compound, symmetry, case, theory, result
MgCdPd3Si, R3m, +0.8% uniaxial strain along [1-100], r2SCAN+rVV10, density of states N(E) averaged over approximately EF ± 0.2 eV 0.197 states/eV per atom
SnGe, Pmma, -, optB88-vdW, density of states N(E) averaged over approximately EF ± 0.2 eV 0.123 states/eV per atom
tetragonal AgCu2Zn4, No. 139, -, DFT-PBEsol, density of states N(E) averaged over approximately EF ± 0.2 eV 0.216 states/eV per atom
hexagonal Hf5Ta, No. 189, -, DFT-r2SCAN, density of states N(E) averaged over approximately EF ± 0.2 eV 1.079 states/eV per atom
tetragonal TaVIr2, No. 119, -, DFT (LDA), density of states N(E) averaged over approximately EF ± 0.2 eV 0.893 states/eV per atom; ⟨vF⟩ 3.423 10⁵ m/s
TiCuZn, P4mm, -, r2SCAN+rVV10, density of states N(E) averaged over approximately EF ± 0.2 eV 0.880 states/eV per atom
cubic HfRh2Zn, No. 225, using the HfAu2Zn cell parameters, DFT (LDA), density of states N(E) averaged over approximately EF ± 0.2 eV 0.367 states/eV per atom; ⟨vF⟩ 3.746 10⁵ m/s
cubic ScAuZnAl, No. 216, -, DFT (LDA), density of states N(E) averaged over approximately EF ± 0.2 eV 0.291 states/eV per atom; ⟨vF⟩ 8.048 10⁵ m/s
MoNiSi2, P4/nmm, -, DFT-HSE06, density of states N(E) averaged over approximately EF ± 0.2 eV 0.110 states/eV per atom
trigonal TiSeTe, No. 156, using the MnSeTe cell parameters, optB88-vdW, density of states N(E) averaged over approximately EF ± 0.2 eV 0.480 states/eV per atom; ⟨vF⟩ 2.510 10⁵ m/s
ScAg2Ga2, I4/mmm, on the lattice of YAg2Ga2, AM05, density of states N(E) averaged over approximately EF ± 0.2 eV 0.592 states/eV per atom
orthorhombic LuAu4In, No. 65, -, DFT-r2SCAN, density of states N(E) averaged over approximately EF ± 0.2 eV 0.316 states/eV per atom; orientationally averaged unscreened plasma frequency 5.386 eV; orientationally averaged ρλ figure of merit 14.32 10⁻¹⁶ Ω m²